First-principles data

S replacing N (S_N) (next to 6 Ti) in Ti₃InN₄ (space group Pm3̄m, no. 221) (1 of 16 replaced) was studied in DFT (LDA) (remark: doubtful: it includes the strain energy of another functional's geometry), where its ΔE_sub equals 0.98 eV.
Within MACE-MPA-0 (machine-learned potential), PtS (space group P4₂/mmc, no. 131) is found to have a single-crystal elastic constant C44 of 18.25 GPa, a Poisson's ratio from the Hill-averaged bulk and shear moduli of 0.396, an aggregate compressional wave velocity VP of 3.981 km/s, a transverse sound velocity vt of the polycrystalline aggregate of 1.655 km/s and a Debye temperature (elastic) of 208.6 K.
CoNiCd₂Sb₈ (space group P1̄, no. 2) was studied in WC, where its DOS near EF (about ±0.4 eV) equals 0.580 states/eV per atom and its enthalpy of mixing ΔH_mix from the P21/c end members NiCdSb₄ and CoCdSb₄ equals -0.048 meV/atom.
Within rev-vdW-DF2, PdSeS (space group Pca2₁, no. 29) is found to have a K0 of 46 GPa.
Within PBE0@PBE, a sheet of InAlSeTe (space group P3m1, no. 156) (1-layer slab) is found to have a computed band gap of 3.35 eV.
Within DFT (LDA), a sheet of InGaSe2 (space group P63mc) (2 layers) (remark: doubtful) is found to have a CBM depth below vacuum of 4.59 eV.
Within DFT-PBE, CaLaCd₂(110) surface (space group Fm3̄m, no. 225) (8.1 Å thick) is found to have a workfunction of 3.20 eV.
The (110) surface of CuGaAl (space group F-43m) (10.1 Å film) was studied in PBE+D4 (remark: doubtful: it includes the strain energy of another functional's geometry), where its E_surf equals 1.46 J/m2.
InGa3Te2SeS (space group Cm) was studied in r²SCAN+D3(BJ), where its mh* (harmonic average over directions) equals 0.366 mₑ and its enthalpy of mixing ΔH_mix from the Cm end members In₄Te₂SeS and Ga₄Te₂SeS equals 41.20 meV/atom.
A sheet of WMoTe₄ (space group Pmma, no. 51) (1-layer slab) was studied in rev-vdW-DF2, where its computed minimum direct band gap equals 1.034 eV.
Within PET-OMat-S (machine-learned potential), K₄PtNi(112̄0) surface (space group R3̄m, no. 166) (8.0 Å thick) is found to have an E_surf of 0.21 J/m2.
Within DFT (LDA), GaAlN₂(112̄0) surface (space group P3m1, no. 156) (9.4 Å thick) is found to have a computed minimum direct band gap of 2.308 eV.
Within DFT-PBE, a neutral missing vanadium atom (Va_V) in Rb₄VS₄ (space group P4̄3m, no. 215) (36 atoms/cell) is found to have an average outward displacement of the defect's nearest neighbors of 0.854 Å and a maximum host-atom displacement Δr_max of 0.854 Å.
YBr (space group P3̄m1, no. 164) was studied in rVV10, where its DOS near EF (about ±0.4 eV) equals 1.000 states/eV per atom.
MoCo (space group P4/mmm) was studied in DFT-PBEsol, where its lattice constant a equals 2.615 Å, its length of lattice vector c equals 3.656 Å, its density equals 10.29 g/cm3, its average nearest-neighbor distance equals 2.600 Å and its shortest interatomic distance equals 2.600 Å.
Within DFT (LDA), a sheet of InB₂N₃ (space group R3̄c, no. 167) (2 layers thick) is found to have an ionization potential (IP) of 5.86 eV.
GaAl (space group Aem2, no. 39) was studied in DFT-PBEsol (remark: doubtful: it includes the strain energy of another functional's geometry), where its formation enthalpy equals 0.08 eV per atom.
The (110) surface of Hf2PtCu (space group P4/mmm) (4.7 Å film) was studied in DFT-r2SCAN, where its E_surf equals 1.77 J/m2.
Ir₂NiSi₆ (space group C2/m, no. 12) was studied in DFT-PBEsol, where its lattice constant a equals 5.563 Å, its cell parameter along the b axis equals 5.563 Å and its length of lattice vector c equals 8.870 Å.
Experiment gives HfO2 (phase not stated) an electron affinity of 2.5 eV. m-HfO₂(010) surface (7.7 Å thick) was studied in optB88-vdW, where its CBM depth below vacuum equals 1.74 eV.
sulvanite Cu₃NbSe₄ (space group P4̄3m, no. 215) was studied in DFT-PBE, where its formation enthalpy equals -0.53 eV per atom.
A sheet of TiSn₂S₆ (space group C2/m, no. 12) (1-layer slab) was studied in DFT (LDA), where its effective mass of electrons equals 0.63 mₑ.
Zn replacing Si (Zn_Si) in Pt₂GeSi (space group Pmc2₁, no. 26) (1 of 8 replaced) was studied in PET-OMat-S (machine-learned potential), where its ΔE_sub equals -0.03 eV.
Al₂AsBi(112̄0) surface (space group R3m, no. 160) (8.6 Å thick) was studied in DFT-PBE, where its E_surf equals 0.41 J/m2.